Simulation summary

When ordered Hf0.5Zr0.5Cl4 (P2) is calculated with PBE+D3(BJ) (remark: doubtful), the mean electron effective mass is 6.63 m_e.
When Cu3AgBr4 (P-43m) is calculated with PW91, the mean electron effective mass is 0.13 m_e.